Simulation summary

At the DFT (r2SCAN) level, Rh4Zn2InSn [P4/mmm, No. 123] shows a Rh 4d PDOS at E_F (states/eV/Rh atom) of 0.20, a Zn 3d PDOS at E_F (states/eV/Zn atom) of 0.006, an In 5s PDOS at E_F (states/eV/In atom) of 0.021, an In 5p PDOS at E_F (states/eV/In atom) of 0.11, a Sn 5s PDOS at E_F (states/eV/Sn atom) of 0.016 and a Sn 5p PDOS at E_F (states/eV/Sn atom) of 0.14.

According to r2SCAN+rVV10, Y3Sb [P42/n, No. 86] has an E_f of -0.73 eV atom⁻¹.

At the DFT (r2SCAN) level, Na2PtCl6 [P21/c, No. 14] shows a per-atom electron population of the occupied Pt(5d) states of 8.0, an occupied Pt 5d band center relative to the valence band maximum of -3.38 eV, a per-atom electron population of the occupied Cl(3p) states of 5.4 and an occupied Cl 3p band center relative to the valence band maximum of -1.85 eV.

At the DFT (r2SCAN) level, Li2EuGeS4 [I-42m, No. 121] shows a mean Bader charge on lithium atoms of 0.89 e, a mean Bader charge on europium atoms of 1.54 e, a mean Bader charge on germanium atoms of 1.44 e and a mean Bader charge on sulfur atoms of -1.19 e.

At the hybrid DFT (HSE06) level, BiCdCl [Cm, No. 8] shows a calculated VBM–CBM gap of 0.87 eV.

At the DFT (r2SCAN) level, TiPtAl [P63/mmc, No. 194] shows a d_NN(Pt–Al) of 2.54 angstrom and a Ti–Ti nearest-neighbor distance of 2.75 angstrom.

According to DFT (r2SCAN), Hf4AgAu [P4/mmm, No. 123] has a d_NN(Hf–Au) of 2.97 angstrom and a d_NN(Hf–Ag) of 3.00 angstrom.

According to r2SCAN+rVV10 shifted to the HSE06 gap, SrLaAuTeSe2 [Cmcm, No. 63] has a real part of the refractive index for E ∥ a at 589 nm of 3.22, a b-axis refractive index at 589 nm of 3.06 and a refractive index n in the crystallographic c direction at λ = 589 nm of 3.11.